{"formula": "single Nb atom on unsupported 1H-phase TaS2 monolayer with one substitutional O at an upper-face S site", "xc": "r²SCAN+rVV10 on rev-vdW-DF2 geometries", "remark": "this method missed its lab check; noisy, as this method makes the sheet falsely magnetic", "E_b at the lowest-energy site, relative to the free atom (positive = bound) [eV]": 6.50, "transition-state energy for penetration relative to the free atom [eV]": -3.26, "ΔE_min (ref. adatom on pristine sheet) [eV]": -0.57, "energy of the penetration transition state referenced to the adatom on the pristine sheet [eV]": 2.68}
{"formula": "Re adatom on pristine freestanding monolayer h-BN", "xc": "HSE06+rVV10 on r²SCAN+rVV10 geometries", "remark": "the same calculation in r2SCAN+rVV10 missed its lab check; a second code binds it more weakly", "E_b at the lowest-energy site, relative to the free atom (positive = bound) [eV]": 0.21, "transition-state energy for penetration relative to the free atom [eV]": 5.13}
{"formula": "one ruthenium atom on free-standing monolayer 1H-MoSe2 with a vacancy of one molybdenum and three of its selenium neighbours (cut from the upper face)", "xc": "r²SCAN+rVV10", "remark": "this method missed its lab check", "E_b at the lowest-energy site, relative to the free atom (positive = bound) [eV]": 6.90, "transition-state energy for penetration relative to the free atom [eV]": -5.86, "most favourable site energy per Ru atom relative to bulk Ru [eV]": -0.23, "saddle-point energy for Ru permeation through the sheet, relative to bulk Ru [eV]": 0.81, "ΔE_min (ref. adatom on pristine sheet) [eV]": -4.43, "energy of the penetration transition state referenced to the adatom on the pristine sheet [eV]": -3.40}
{"formula": "one Na atom on free-standing monolayer 1H-WSe2 with two neighbouring empty Se columns", "xc": "HSE06+rVV10 on r²SCAN+rVV10 geometries", "remark": "the same calculation in r2SCAN+rVV10 missed its lab check", "E_b at the lowest-energy site, relative to the free atom (positive = bound) [eV]": 2.40, "transition-state energy for penetration relative to the free atom [eV]": -1.28, "ΔE_min (ref. adatom on pristine sheet) [eV]": -1.67, "energy of the penetration transition state referenced to the adatom on the pristine sheet [eV]": -0.55}
{"formula": "one Co atom on free-standing monolayer h-BN with a single B vacancy, at 6% biaxial tension", "xc": "rev-vdW-DF2 on r²SCAN+rVV10 geometries", "remark": "the same calculation in r2SCAN+rVV10 missed its lab check", "E_b at the lowest-energy site, relative to the free atom (positive = bound) [eV]": 8.99, "ΔE_min (ref. adatom on pristine sheet) [eV]": -8.20}
{"formula": "Pd single atom + V_S(top) in free-standing 1T-HfS2 monolayer", "xc": "r²SCAN+rVV10", "remark": "this method missed its lab check", "E_b at the lowest-energy site, relative to the free atom (positive = bound) [eV]": 5.38, "transition-state energy for penetration relative to the free atom [eV]": -2.65, "most favourable site energy per Pd atom relative to bulk Pd [eV]": -0.94, "saddle-point energy for Pd permeation through the sheet, relative to bulk Pd [eV]": 1.79, "ΔE_min (ref. adatom on pristine sheet) [eV]": -1.70, "energy of the penetration transition state referenced to the adatom on the pristine sheet [eV]": 1.02}
{"formula": "one Mn atom on free-standing monolayer 1T-HfSe2 with one Se vacancy in the upper face", "xc": "rev-vdW-DF2 on r²SCAN+rVV10 geometries", "remark": "the same calculation in r2SCAN+rVV10 missed its lab check", "E_b at the lowest-energy site, relative to the free atom (positive = bound) [eV]": 2.42, "transition-state energy for penetration relative to the free atom [eV]": -1.31, "ΔE_min (ref. adatom on pristine sheet) [eV]": -0.12, "energy of the penetration transition state referenced to the adatom on the pristine sheet [eV]": 0.99}
{"formula": "lone cesium atom on a free-standing one-layer 1H-MoS2 membrane with a top-side S vacancy dimer", "xc": "HSE06+rVV10 on r²SCAN+rVV10 geometries", "remark": "the same calculation in r2SCAN+rVV10 missed its lab check", "E_b at the lowest-energy site, relative to the free atom (positive = bound) [eV]": 3.37, "transition-state energy for penetration relative to the free atom [eV]": 7.53, "ΔE_min (ref. adatom on pristine sheet) [eV]": -1.20, "energy of the penetration transition state referenced to the adatom on the pristine sheet [eV]": 9.71}
{"formula": "single Mn adatom on suspended graphene containing a triple vacancy", "xc": "RPBE on r²SCAN+rVV10 geometries", "remark": "the same calculation in r2SCAN+rVV10 missed its lab check", "E_b at the lowest-energy site, relative to the free atom (positive = bound) [eV]": 4.67, "ΔE_min (ref. adatom on pristine sheet) [eV]": -4.90}
{"formula": "one Ni adatom on free-standing monolayer 1H-MoS2 with a 21.8° pentagon-heptagon tilt boundary containing S-S bonds", "xc": "HSE06+rVV10 on r²SCAN+rVV10 geometries", "remark": "the same calculation in r2SCAN+rVV10 missed its lab check", "E_b at the lowest-energy site, relative to the free atom (positive = bound) [eV]": 5.08, "transition-state energy for penetration relative to the free atom [eV]": -3.63, "ΔE_min (ref. adatom on pristine sheet) [eV]": -2.78, "energy of the penetration transition state referenced to the adatom on the pristine sheet [eV]": -1.32}
{"formula": "one Ag atom on free-standing monolayer 1H-MoS2 with Re in place of one Mo", "xc": "rev-vdW-DF2 on r²SCAN+rVV10 geometries", "remark": "the same calculation in r2SCAN+rVV10 missed its lab check", "E_b at the lowest-energy site, relative to the free atom (positive = bound) [eV]": 0.92, "transition-state energy for penetration relative to the free atom [eV]": 4.51, "ΔE_min (ref. adatom on pristine sheet) [eV]": -0.21, "energy of the penetration transition state referenced to the adatom on the pristine sheet [eV]": 5.22}
{"formula": "one Rh atom on free-standing monolayer h-BN with a four-atom hole (one N and its three neighbours)", "xc": "RPBE on r²SCAN+rVV10 geometries", "remark": "the same calculation in r2SCAN+rVV10 missed its lab check", "E_b at the lowest-energy site, relative to the free atom (positive = bound) [eV]": 5.48, "ΔE_min (ref. adatom on pristine sheet) [eV]": -4.89}